DFT results

With PW6B95-D3(BJ)//ωB97X-D3(BJ), we obtain for the pre-reactive complex of the abstraction BBr₃ + SiH₃ → BBr₂ + SiH₃Br in the gas phase (spin-1/2 state) (remark: not checked against measurements) an enthalpy at 298 K relative to the separated reactants of -60.0 kJ/mol.

With PBE0-D3(BJ)//ωB97X-D3(BJ), we obtain for an intermediate of the gas-phase ligand exchange NiCp2 + Al(CH3)3 → Ni(CH3)Cp + Al(CH3)2Cp (spin multiplicity 3, containing both old and new bonds) (remark: not checked against measurements) an enthalpy at 298 K relative to the separated reactants of 3.8 kJ/mol.